formula	case	theory	remark	result
amorphous In-Ga-Zn oxide (In:Ga:Zn = 3:1:2)	O atom (bonded to 1 In and 2 Ga; 2.81 Å from the defect) at interstitial H (charge +1; as a hydroxyl; nearest metals Ga at 2.4 Å, In at 2.6 Å, In at 2.6 Å, Zn at 2.7 Å and In at 2.8 Å)	HSE06 on r2SCAN geometries	such values missed their lab check; a learned potential made the glass	quadrupole coupling C_Q of ¹⁷O 5.15 MHz
In-Ga-Zn oxide (amorphous, 4:2:3 metal atomic ratio)	O atom (bonded to 2 In and 1 Zn; 2.97 Å from the defect) at interstitial H (charge +1; as a hydroxyl; nearest metals Ga at 2.4 Å, In at 2.7 Å, Ga at 2.8 Å, In at 2.8 Å and In at 2.8 Å)	r2SCAN meta-GGA	such values missed their lab check; a learned potential made the glass	quadrupole coupling C_Q of ¹⁷O 6.05 MHz; field-gradient asymmetry η 0.03